With GGA-PBEsol, we obtain for Al1 Ga1 In1 Sb3 [P3m1, trigonal] a mean atomic volume of 30.8 Å3/atom.